First-principles data

formula; space group; functional; mean electron mass [m_e]
Ca3Cd3O8Pd; R-3m, rhombohedral; r²SCAN; 0.98